DFT results

According to LDA, FeSi-type PtAl has an electronic density of states near the Fermi level (within about 0.4 eV) of 0.237 states/eV per atom. According to r²SCAN, Fe8Co3Ni (C2/m) has an electronic density of states near the Fermi level (within about 0.4 eV) of 0.548 states/eV per atom, a spin polarization around the Fermi energy of -53.21 %, a largest normal-mode wavenumber at the simulation cell's Brillouin-zone center of 321.7 cm^-1 and a maximum site-projected spin moment of 2.963 μ_B. According to PBEsol, Y3C2 (C2/m) has an electronic density of states near the Fermi level (within about 0.4 eV) of 0.489 states/eV per atom. At the HSE06 level, Ag10PtAu (Fmmm) (+3% biaxial strain in the (100) plane, other dimensions held) shows an electronic density of states near the Fermi level (within about 0.4 eV) of 0.243 states/eV per atom, a ΔE vs. the undeformed cell of 19.81 meV/atom and an avg. in-plane stress (+ = tension) of 5.570 GPa. According to BLYP, CoSn2 (cobalt distannide) (I4/mcm) has an electronic density of states near the Fermi level (within about 0.4 eV) of 0.569 states/eV per atom. According to PBEsol, WMo2O8 (P-3m1) has an electronic density of states near the Fermi level (within about 0.4 eV) of 0.270 states/eV per atom. According to revTPSS, GeSn2 (P3m1) (+4.5% uniaxial strain along [0001], other dimensions held) has an electronic density of states near the Fermi level (within about 0.4 eV) of 0.167 states/eV per atom. According to HSEsol, CaLa2Co2 (P2/m) (remark: doubtful: this method may have relaxed the cell to another structure than the given one) has an electronic density of states near the Fermi level (within about 0.4 eV) of 0.558 states/eV per atom. According to TM, LaYBi (Fmmm) has an electronic density of states near the Fermi level (within about 0.4 eV) of 0.938 states/eV per atom. According to r²SCAN, BaCd2CuO4 (Amm2) has an electronic density of states near the Fermi level (within about 0.4 eV) of 0.267 states/eV per atom and a largest normal-mode wavenumber at the simulation cell's Brillouin-zone center of 608.0 cm^-1. According to r2SCAN+SOC, Ti3Sn2S5Se5 (P3m1) has an electronic density of states near the Fermi level (within about 0.4 eV) of 0.232 states/eV per atom. At the r²SCAN level, B2 RuTi (Pm-3m) shows an electronic density of states near the Fermi level (within about 0.4 eV) of 0.246 states/eV per atom. According to mTASK, Sn2ReMoS8 (P3m1) has an electronic density of states near the Fermi level (within about 0.4 eV) of 0.171 states/eV per atom. At the LDA level, Mn2AgAl3 (P4/mmm) shows an electronic density of states near the Fermi level (within about 0.4 eV) of 0.579 states/eV per atom, a spin polarization around the Fermi energy of -36.10 % and a maximum site-projected spin moment of 1.939 μ_B. At the vdW-DF3-opt2 level, Sc6CuAuIn4 (I4/mmm) shows an electronic density of states near the Fermi level (within about 0.4 eV) of 0.862 states/eV per atom. According to r²SCAN, In2Ga5N4As3 (Cm) has an electronic density of states near the Fermi level (within about 0.4 eV) of 0.059 states/eV per atom.